crystal, space group, system, method, result, measured
WSSe, -, sheet, PET-OMat-S+D3(BJ) (machine-learned potential), formation energy per atom -0.37 eV/atom, -
rock-salt NaBr, Fm-3m, -, PBE+D3(BJ), total (electronic + ionic) dielectric constant 6.1, static permittivity = 6.4 (table mostly at 300 K)